Task: estimate the MACE-MPA-0 (machine-learned potential) result for Al2 Pt1 Rh1 (space group No. 123) (remark: doubtful: the cell and its end members may not have kept one structure).
Answer: enthalpy of mixing ΔH_mix from the Pm-3m end members RhAl and PtAl -9.350 meV/atom